compound & symmetry & case & theory & relaxed interlayer distance between layers 1 and 2 from the top [Å] & relaxed interlayer distance between layers 2 and 3 from the top [Å] & relaxed interlayer distance between layers 3 and 4 from the top [Å] \\
\hline
Co & No. 225 & free-standing 4 nm thick (111) film, 20 atomic layers & DFT-PBEsol & 1.936 & 2.036 & 1.983 \\